DFT results

At the GGA-PBEsol level, CaLaSn6 intermetallic (P4/mmm) (biaxial ε_∥ = -2%, (110) plane) shows a calculated band gap of 0.00 eV.